Calculated properties

α-cristobalite SiO2(101) with 4.9 single silanols per nm², Cl atom (bonded to Si; accepting an H bond from O; one of 2 alike) of intact adsorbed SiCl2, coverage 0.61 per nm² / HSE06 ΔSCF on r²SCAN+rVV10 geometries (remark: not checked against measurements; at best metastable, as a reacted form is lower) / core-level Cl 2p3/2 binding-energy shift (relative to Cl bonded to Si in gaseous SiCl2): -1.41 eV
Ir(111), with a quarter layer of O in fcc hollows (2×2), F atom (bonded to Ir of the surface) of adsorbed atomic F, coverage 0.98 per nm² / PBEsol ΔSCF on r²SCAN+rVV10 geometries (remark: its lab check passed, but had no case like this) / core-level F 1s binding energy (from the Fermi level, calibrated to one measured line): 682.03 eV
gas-phase reaction Mo(CH2CHCH2)4 → Mo(CH2CHCH2)2(CH2CHCH) + CH3CHCH2 / optB88-vdW//PBE0-D3(BJ) (remark: not checked against measurements) / reaction enthalpy at 298 K: 143.5 kJ/mol
HfO₂:Bi (Pca2₁, 6.25% cation-site substitution, 1.56% of O sites vacant for charge balance), fully relaxed, one Hf₃₀Bi₂O₆₃ special quasirandom structure (SQS), single-domain, x_1 along the long axis and x_3 along P, with P referenced to fluorite / r²SCAN+rVV10 (remark: not checked against measurements) / elastic constant C44: 93 GPa / elastic constant C55: 88 GPa / elastic constant C66: 124 GPa